{"formula": "Pt(111) on Bi2O3(010) (bismite structure)", "xc": "r2SCAN+rVV10", "spacing [Å]": 2.16}
{"formula": "P4̄m2 CdZnTe₂(001) [zincblende (100)]/I4̄2d CuAlTe₂(001), fit 2", "xc": "hybrid DFT (HSE06)", "remark": "not checked against measurements", "valence offset (film less substrate) [eV]": -0.32, "conduction offset (film less substrate) [eV]": -0.90}
{"formula": "Pm3̄m ScAl₃(100) deposited on C2/c LaNbO₄(010)", "xc": "r2SCAN+rVV10", "shortest distance across [Å]": 2.05, "interface dipole [eV]": 0.59}
{"formula": "Ta(110) on Mo2N(001) (anti-anatase structure)", "xc": "r2SCAN+rVV10", "spacing [Å]": 1.37}
{"formula": "LaZn/GaN(0001̄)", "xc": "r2SCAN with HSE06 band edges", "remark": "this method failed its lab check", "electron barrier [eV]": 1.21, "hole barrier [eV]": 1.94}
{"formula": "YGa₂/AlN(0001̄)", "xc": "DFT (r2SCAN)", "interface energy [J/m²]": 1.70}
{"formula": "Sn(100) bonded to Sc₂O₃(110) (bixbyite type)", "xc": "r2SCAN+rVV10", "spacing [Å]": 2.31}
{"formula": "Cu₃Au(111) bonded to LaOCl(001) (matlockite type)", "xc": "r2SCAN+rVV10", "spacing [Å]": 2.79}
{"formula": "TiCo₂Ga/GaN(0001̄)", "xc": "r2SCAN with HSE06 band edges", "remark": "this method failed its lab check", "electron barrier [eV]": 1.00, "hole barrier [eV]": 2.16}
{"formula": "Fdd2 Au₂O₃(010)/P2₁/m In₆S₇(101)", "xc": "r2SCAN+rVV10 with HSE06 band edges", "valence offset (film less substrate) [eV]": -1.70, "conduction offset (film less substrate) [eV]": 0.10}
{"formula": "Pm3̄m LaZn(100)/F4̄3m TiNiSn(100) contact", "xc": "r2SCAN+rVV10 with HSE06 band edges", "remark": "this method failed a lab check: a barrier's change between two metals on one substrate", "electron barrier [eV]": -0.03, "hole barrier [eV]": 0.62}
{"formula": "ErAs/AlGaN₂(0001̄)", "xc": "r2SCAN with HSE06 band edges", "remark": "this method failed its lab check; 4f levels left out", "electron barrier [eV]": 1.69, "hole barrier [eV]": 2.49}
{"formula": "ScAs/β-Ga₂O₃(100)", "xc": "r2SCAN with HSE06 band edges", "remark": "this method failed its lab check", "electron barrier [eV]": 0.17, "hole barrier [eV]": 4.02}
{"formula": "R3̄m Bi(011̄2) deposited on R3̄m Ba₃P₂O₈(0001)", "xc": "r2SCAN+rVV10", "remark": "this method failed a lab check: work of separation", "work of separation [J/m²]": 0.32}
{"formula": "CrB on β-Ga2O3(001)", "xc": "r2SCAN with HSE06 band edges", "remark": "this method failed its lab check", "electron barrier [eV]": 0.38, "hole barrier [eV]": 3.81}
{"formula": "Au(001) bonded to SrO-ended SrTiO₃(001) (cubic perovskite type)", "xc": "r2SCAN+rVV10", "spacing [Å]": 2.61}